Compound	Space group	Method	Shear modulus μ [GPa]	Young's modulus [GPa]	Poisson's ratio ν	ρ [g/cm^3]	Hydrostatic bulk modulus [GPa]	A^U	experimental value
Cu2SiS3	Imm2, No. 44	r²SCAN	38.3	101	0.31	3.99	88.8	0.80	Cu2SiS3 (tetragonal): density 3.63 g/cm³ (300 K, low-temperature allotrope)
CaGeF6	R-3, No. 148	r²SCAN	18.0	36.0	0.00	3.28	8.4	7.9	-